Computed values

compound; symmetry; functional; ρ × λ (worst axis) [×10⁻¹⁶ Ω m²]
Pd2Mn; Pnma; r2SCAN meta-GGA; 33.8